At the HSE06 level, As on Si's site next to interstitial H in alpha-quartz SiO2 (P3221) (charge -1, spin 1/2, about C1 symmetry, nucleus: As with 3 O at 1.87 to 1.98 Å, part of the defect and with the most spin) (remark: this charge is never the stable one; the isotropic part lacks core polarization; in a test radical the isotropic part was over 25% off the all-electron value) shows a ⁷⁵As principal hyperfine coupling constant of smallest magnitude of -154 MHz, a ⁷⁵As hyperfine principal component A2 (ordered by magnitude) of -166 MHz and an arsenic-75 hyperfine tensor eigenvalue with the largest absolute value of 706 MHz.
At the r²SCAN level, the substitutional-interstitial Mo-H pair (Mo on the Al site) in aluminum (Al) (#225) (separated by 3.40 Å, 2 host atoms adjacent to both, 4 Al around H, 108-site supercell) shows a shortest hydrogen-aluminum distance of 1.81 Å.
According to r²SCAN, an O atom (bonded to 1 Ga and 2 Zn; 3.97 Å from the defect) at an O vacancy (charge +2; the missing O was bonded to 1 Ga and 3 Zn; nearest metals Zn at 2.1 Å, Zn at 2.1 Å, Ga at 2.1 Å, Zn at 2.3 Å and Ga at 3.1 Å) in amorphous InGaZnO4 (remark: not checked against measurements; a learned potential made the glass; without the cell's charged background, about 0.2 eV higher per unit of positive charge; with the core hole its sign may differ) has an initial-state chemical shift of the O 1s binding energy from its mean in the defect-free film of -0.51 eV and an O 1s binding energy shift in the initial-state approximation, relative to the same atom without the defect of 0.07 eV.
At the ωB97M-V/SMD//B3LYP-D4 level, the Si(OH)-NH + H3PO4 reaction (aq, Si–N cleavage, corner site of the Si4(NH)6 cage model of silicon nitride, other corners bearing H) (1 M etchant, 3 more waters treated explicitly, direct channel with no intermediate adduct, distinct from the lowest-lying path found) (remark: this method missed its lab check; ωB97M-V's Si-N barriers are far below those from measured etch rates) shows a ΔG‡(25 °C, largest rise from reactants or any earlier minimum) of 20.9 kJ mol⁻¹.
At the B2GP-PLYP-D3(BJ)//ωB97X-D3(BJ) level, the gas-phase dissociative ionization e⁻ + RuOBr → RuBr⁺ + O + 2 e⁻ (remark: not checked against measurements; a ground state's spin is unsure) shows a thermochemical onset at 0 K of 12.91 eV.
According to optB88-vdW//rev-vdW-DF2, the reaction Co(tmeda)(C2H5)Cl* → Co(tmeda)(C2H4)Cl* + H* on Al/Co-terminated CoAl(110) (tmeda: tetramethylethylenediamine) (remark: this method puts whole depositions too far uphill; the program warned about an electronic state; a pose with a barely broken bond is lower) has a ΔE_rxn (species adsorbed separately) of -1.07 eV.
At the r²SCAN level, the coherent (111) twin boundary in gallium(III) phosphide (GaP) (#216) (rotational twin, under 2% in-plane biaxial compression) shows an excess volume per unit fault area, ΔV/A of 0.011 Å and an electron potential-energy step across the fault, towards the cation face of -0.011 eV.
According to PW6B95-D3(BJ)//ωB97X-D3(BJ), an intermediate of the gas-phase reaction Al(CH3CH(CH3)O)(CH3)2 + Si(OH)(OSiH3)3 → Al(CH3)2(OH) + Si(OSiH3)3(OCH(CH3)2) (singlet, with both the old and the new bonds; second reactant: a molecular model of a lone silanol; surface modeled: silica) (remark: not checked against measurements) has a 298 K enthalpy referenced to the isolated reactants of -120.5 kJ mol⁻¹.